First-principles data

Mn$_2$Na$_2$P$_3$O$_9$N in P2$_1$3
functional: r²SCAN+rVV10
V/N: 12.2 A^3/atom